First-principles data

LDA predicts that the Pd_In defect (3-fold site) in In₃Se₄ (R3̄m) (1 of 12 replaced) (remark: doubtful: it includes the strain energy of another functional's geometry) has a substitution energy of 0.92 eV.
GGA-PBEsol predicts that the O_N defect in Mo₃Pd₂N (P4₁32) (1 of 4 replaced) has a substitution energy of -0.73 eV.
PET-OMat-S (machine-learned potential) gives the Pt_Li defect in ferroelectric lithium niobate (1 of 14 replaced) a substitution energy of 6.15 eV.
rMS-RPBEl predicts that the Ge_Al defect (site 1 of 3) in GaAl₅N₅P (R3) (1 of 10 replaced) (remark: doubtful: it includes the strain energy of another functional's geometry) has a substitution energy of 3.65 eV.
MACE-MPA-0 (machine-learned potential) gives S substituting for N (next to 4 Al) in Sc2Al3N5 (Imm2) (1 in 25) a substitution energy of 0.84 eV.
r²SCAN+D3(BJ)-ATM predicts that the C_N defect in Zr₃GeN (Cmcm) (1 of 6 replaced) has a substitution energy of 1.92 eV.
HSE predicts that the C_N defect (next to 2 Ge) in Y₂ZnGeN₄ (Pm) (1 of 16 replaced) (remark: doubtful: it includes the strain energy of another functional's geometry) has a substitution energy of 2.59 eV.
r²SCAN+rVV10 gives the Sb_Si defect in MnCo₂Si (P4/mmm) (1 of 8 replaced) a substitution energy of 1.82 eV.
vdW-DF3-opt1 predicts that the As_Se defect (site 1 of 3) in ordered InSe₀.₇₅S₀.₂₅ (Imm2) (1 of 12 replaced) has a substitution energy of 1.57 eV.
SOGGA predicts that the Co_Cr defect (next to 2 Cr and 6 V) in V₃Cr₃Mn₂ (Pmmm) (1 of 12 replaced) (remark: doubtful: it includes the strain energy of another functional's geometry) has a substitution energy of 4.31 eV.
PET-OMat-S+D3(BJ) (machine-learned potential) predicts that the Ta_Nb defect in palmierite-type Ba₃Nb₂O₈ (R3̄m) (1 of 4 replaced) has a substitution energy of -0.89 eV.
r²SCAN predicts that the Au_Pt defect (site 3 of 4) in HfPt₉Zn₂ (P4/mmm) (1 of 18 replaced) has a substitution energy of 0.32 eV.
r²SCAN+SOC gives the Al_Zn defect (site 3 of 3) in Ca₂Zn₄Ga₃Si (P4̄m2) (1 of 12 replaced) (remark: doubtful: it includes the strain energy of another functional's geometry) a substitution energy of 0.11 eV.
LDA gives the Hf_Bi defect in BiRhF₆ (R3̄) (1 of 4 replaced) (remark: doubtful: it includes the strain energy of another functional's geometry) a substitution energy of -5.52 eV.
r²SCAN gives Cu substituting for Zn (next to 1 S and 3 Se) in MgZnSSe (Cm) (1 in 8) a substitution energy of 1.93 eV.
r²SCAN-L gives Al substituting for In (next to 3 Cu and 7 Ni) in Ni5Cu3In4 (P2/m) (1 in 8) a substitution energy of -1.11 eV.
r²SCAN gives the Cd_Sb defect in Cu₃SbS₄ (Pmn2₁) (1 of 4 replaced) a substitution energy of -0.48 eV.
vdW-DF2 gives the Ca_Mg defect in MgRh₂Pt (P4/mmm) (1 of 8 replaced) (remark: doubtful: it includes the strain energy of another functional's geometry) a substitution energy of 0.00 eV.
optB88-vdW predicts that the In_Mn defect in Sr₂MnS₂F₂ (P4̄m2) (1 of 4 replaced) (remark: doubtful: it includes the strain energy of another functional's geometry) has a substitution energy of 1.15 eV.
HSE06+D3(BJ) predicts that the Au_Ti defect in 1T-titanium diselenide (1 of 9 replaced) has a substitution energy of 5.13 eV.
MACE-MPA-0 (machine-learned potential) predicts that the In_Ag defect in SrScAg₂ (P4/mmm) (1 of 16 replaced) has a substitution energy of -0.33 eV.
SevenNet-l3i5 (machine-learned potential) predicts that S substituting for O (site 3 of 3) in Y3BiO3 (P-1) (1 in 12) has a substitution energy of 2.43 eV.
PET-OMat-S (machine-learned potential) gives the Sc_Cr defect (12-fold site) in A15 chromium (1 of 32 replaced) a substitution energy of 2.38 eV.
MACE-MPA-0 (machine-learned potential) gives the Zn_Ag defect (3-fold site) in Ag₄TeO₄S (P2₁3) (1 of 16 replaced) a substitution energy of -1.05 eV.